First-principles data

the platinum palladium silicide PtPdSi in No. 194 was studied in SevenNet-l3i5 (machine-learned potential), where its lowest q = 0 optical phonon frequency ν_opt (minus sign if imaginary) equals -151.7 cm-1.
the scandium indium nitride ScInN2 in No. 123 was studied in DFT (PBE), where its formation energy from the elements equals -0.92 eV/atom.